compound & space group & case & functional & remark & result \\
\hline
Na$_{2}$H$_{2}$ClF$_{3}$ & #6 & - & r2SCAN & - & volume per atom 14.1 Å3/atom \\
L21 MnCo$_{2}$Al & - & - & HSE12s & doubtful & volume per atom 14.2 Å3/atom \\
Zr$_{2}$Co$_{2}$Ag & #71 & ε$_{biax}$ = +1.5% in the (001) plane & HSEsol & - & density of states within about 0.2 eV of the Fermi energy 0.454 states/eV per atom; spin polarization around the Fermi energy -8.92 %; largest local magnetic moment (spin contribution) 1.470 μ_B; strain energy 3.021 meV per atom; half-trace of the in-plane stress tensor (compression negative) 2.081 GPa \\
SrCaTi$_{2}$O$_{6}$ & #44 & - & PBEsol & without LO-TO splitting & ω$_{max}$(Γ) 815 cm-1 \\